Computed values

Formula; System; Method; Remark; Thermochemical threshold at 0 K [eV]
gas-phase dissociative ionization e⁻ + CuCp(NH3) → CuCp⁺ + NH3 + 2 e⁻; -; PBE0-D3(BJ)//ωB97X-D3(BJ); not checked against measurements; 8.90
gas-phase dissociative ionization e⁻ + MoCp(CO)2 → Mo(CO)2⁺ + Cp + 2 e⁻; -; ωB97M-V//ωB97X-D3(BJ); not checked against measurements; 11.10
appearance of Br⁺ from gaseous CoBr(CO)₂ under electron impact (co-products: Co(CO)₂ + 2 e⁻); -; CCSD(T)//ωB97X-D3(BJ); not checked against measurements; 14.80
dissociative electron ionisation of isolated C₂H₅ (products: CH₃, CH₂⁺, 2 e⁻); parent molecule: ethyl radical; CCSD(T)//ωB97X-D3(BJ); not checked against measurements; 14.54
reaction SnClBr₂(g) + e⁻ → SnClBr⁻(g) + Br(g); -; PBE0-D3(BJ)//ωB97X-D3(BJ); not checked against measurements; -0.18
gas-phase dissociative ionization e⁻ + Ge(OH)(hfac) → Ge(hfac) + OH⁺ + 2 e⁻; hfac: hexafluoroacetylacetonato; PBE0-D3(BJ)//ωB97X-D3(BJ); not checked against measurements; 16.60
the gas-phase dissociative ionization e⁻ + InMe(iBu) → In(iBu) + CH3⁺ + 2 e⁻; -; ωB97M-V//ωB97X-D3(BJ); not checked against measurements; 10.92
dissociation of an isolated Si(CF₃)F₂ molecule into Si(CF₃)F and F⁻ upon capture of a free electron; -; ωB97M-V//ωB97X-D3(BJ); not checked against measurements; 1.50
gas-phase ion-pair formation e⁻ + SnMe2(OH)2 → SnMe2(OH)⁺ + OH⁻ + e⁻; -; r²SCAN-D4//ωB97X-D3(BJ); not checked against measurements; 8.97
appearance of O⁺ from gaseous V(O)H under electron impact (co-products: VH + 2 e⁻); -; CCSD(T)//ωB97X-D3(BJ); "not checked against measurements; some of this molecule's thresholds have a large triples correction"; 20.16
gas-phase dissociative ionization e⁻ + VCl3(NMe2) → VCl3 + NMe2⁺ + 2 e⁻; -; PBE0-D3(BJ)//ωB97X-D3(BJ); "not checked against measurements; a ground state's spin is unsure; the ion is taken intact, though it has a lower isomer"; 11.35
gas-phase dissociative ionization e⁻ + SiEt(OMe)2 → SiEt(OMe)⁺ + OCH3 + 2 e⁻; -; CCSD(T)//ωB97X-D3(BJ); not checked against measurements; 11.19
the gas-phase dissociative electron attachment e⁻ + CH2Cl2 → CH2Cl + Cl⁻; -; B2GP-PLYP-D3(BJ)//ωB97X-D3(BJ); not checked against measurements; -0.27
electron-impact cracking of TiF₂(NH₃) gas to TiF(NH₃)⁺ + F + 2e⁻; -; r²SCAN-D4//ωB97X-D3(BJ); not checked against measurements; 12.60
the gas-phase dissociative ionization e⁻ + S3 → S2⁺ + S + 2 e⁻; parent molecule: trisulfur; B2GP-PLYP-D3(BJ)//ωB97X-D3(BJ); not checked against measurements; 11.87
gas-phase dissociative electron attachment e⁻ + EtC≡CEt → CH3CH2CCCH2⁻ + CH3; parent molecule: 3-hexyne; B2GP-PLYP-D3(BJ)//ωB97X-D3(BJ); not checked against measurements; 2.51
gas-phase dissociative electron attachment e⁻ + InH(NEt2) → In(NEt2) + H⁻; -; B2GP-PLYP-D3(BJ)//ωB97X-D3(BJ); not checked against measurements; 0.37
gas-phase dissociative electron attachment e⁻ + MoCpMe2 → MoMe2 + Cp⁻; -; B2GP-PLYP-D3(BJ)//ωB97X-D3(BJ); "not checked against measurements; a ground state's spin is unsure"; 1.62
gas-phase dissociative electron attachment e⁻ + MoCp(allyl)(CO) → Mo(allyl)(CO) + Cp⁻; -; ωB97M-V//ωB97X-D3(BJ); "not checked against measurements; a ground state's spin is unsure"; 2.84
gas-phase dissociative electron attachment e⁻ + MoO2Cl(OMe) → MoOCl(OMe) + O⁻; -; r²SCAN-D4//ωB97X-D3(BJ); not checked against measurements; 5.15
the gas-phase dissociative electron attachment e⁻ + IrCl3Br → IrCl2Br + Cl⁻; -; ωB97M-V//ωB97X-D3(BJ); "not checked against measurements; a ground state's spin is unsure"; -1.53
gas-phase dissociative electron attachment e⁻ + InPhCl2 → InCl2⁻ + Ph; -; ωB97M-V//ωB97X-D3(BJ); not checked against measurements; -0.17
the gas-phase dissociative electron attachment e⁻ + RuMe → Ru⁻ + CH3; -; r²SCAN-D4//ωB97X-D3(BJ); "not checked against measurements; an atom's spin-orbit lowering may be too small"; 1.39
electron-impact cracking of WFCl gas to WF⁺ + Cl + 2e⁻; -; ωB97M-V//ωB97X-D3(BJ); "not checked against measurements; a ground state's spin is unsure"; 13.03
reaction (CF₃)₂CHOH(g) + e⁻ → (CF₃)₂COH⁻(g) + H(g); parent molecule: hexafluoroisopropanol; PBE0-D3(BJ)//ωB97X-D3(BJ); not checked against measurements; 1.97
the gas-phase dissociative ionization e⁻ + SiBrI → SiBr⁺ + I + 2 e⁻; -; ωB97M-V//ωB97X-D3(BJ); not checked against measurements; 9.98
gas-phase dissociative electron attachment e⁻ + tBuNH2 → CH3C(CH2)(CH3)NH2 + H⁻; parent molecule: tert-butylamine; PBE0-D3(BJ)//ωB97X-D3(BJ); not checked against measurements; 3.57
the gas-phase dissociative ionization e⁻ + Si(OSiH3) → Si + SiH3O⁺ (rearranged) + 2 e⁻; -; PBE0-D3(BJ)//ωB97X-D3(BJ); not checked against measurements; 11.35
gas-phase dissociative electron attachment e⁻ + MoCl(PMe3)2 → MoCl(PMe3)⁻ + PMe3; -; PBE0-D3(BJ)//ωB97X-D3(BJ); not checked against measurements; 0.75
gas-phase dissociative ionization e⁻ + Ga(NMe2)3 → Ga(NMe2)2 + NMe2⁺ + 2 e⁻; -; r²SCAN-D4//ωB97X-D3(BJ); "not checked against measurements; a ground state's spin is unsure; the ion is taken intact, though it has a lower isomer"; 11.45
the gas-phase dissociative ionization e⁻ + MoO2I2 → MoO2I + I⁺ + 2 e⁻; -; r²SCAN-D4//ωB97X-D3(BJ); "not checked against measurements; includes a large, rough spin-orbit shift"; 13.42
the gas-phase dissociative electron attachment e⁻ + ZnMe(NCO) → Zn(NCO) + CH3⁻; -; CCSD(T)//ωB97X-D3(BJ); not checked against measurements; 3.36